First-principles data

With r²SCAN, we obtain for Ba4RhAu (space group P2_1/c) a resistivity × MFP, worst axis of 68.5 ×10⁻¹⁶ Ω m². Calculations on HfTi3C2 (space group P-3m1) with r²SCAN yield a resistivity × MFP, worst axis of 28.2 ×10⁻¹⁶ Ω m².